First-principles data

BaMgBiF (P4/nmm), ε_biax = -1% in the (001) plane; DFT-r2SCAN; (001) out-of-plane strain: 1.192 %
Ti2Pt2GeSi (P-4m2), ε_biax = +2.4% in the (001) plane; DFT-r2SCAN; (001) out-of-plane strain: -2.688 %
gallium(III) selenide (I41md), ε_biax = +2.4% in the (001) plane; DFT-r2SCAN; (001) out-of-plane strain: -1.116 %
BSi2As (I-42d), ε_biax = +1.5% in the (001) plane; DFT-HSE06; (001) out-of-plane strain: -0.976 %
RbCsMgBrCl3 (I4mm), ε_biax = +2% in the (001) plane; DFT-HSE06; (001) out-of-plane strain: -1.414 %
InAl2NAs2 (I-4m2), ε_biax = +2% in the (001) plane; DFT-r2SCAN; (001) out-of-plane strain: -2.508 %
NaIn3P2Te2 (P-4m2), ε_biax = -3% in the (001) plane; DFT-HSE06; (001) out-of-plane strain: 2.816 %
GeSi7 (P-4m2), ε_biax = +4.5% in the (001) plane; DFT-r2SCAN; (001) out-of-plane strain: -3.539 %
TiSnO4 (I-4m2), ε_biax = +3% in the (001) plane; DFT-r2SCAN; (001) out-of-plane strain: -3.439 %
AgCu2AsTe4 (I-42m), +1.6% biaxial strain in the (001) plane; DFT-r2SCAN; (001) out-of-plane strain: -2.148 %
SnCd4Se5 (I-4), +1% biaxial strain in the (001) plane; DFT-r2SCAN; (001) out-of-plane strain: -1.558 %
LiYS2 (I41/amd), ε_biax = -1.6% in the (001) plane; DFT-r2SCAN; (001) out-of-plane strain: 1.400 %
MgCdSi2P4 (I-4), +1.2% biaxial strain in the (001) plane; DFT-HSE06; (001) out-of-plane strain: -1.583 %
In2GaAlN4 (P-42m), ε_biax = -2% in the (001) plane; DFT-r2SCAN; (001) out-of-plane strain: 2.268 %
Nb3Te2 (I4/mmm), ε_biax = -1% in the (001) plane; r²SCAN+D3(BJ); (001) out-of-plane strain: 0.686 %
Sr4Sb2O (I4mm), +2.4% biaxial strain in the (001) plane; DFT-r2SCAN; (001) out-of-plane strain: -1.742 %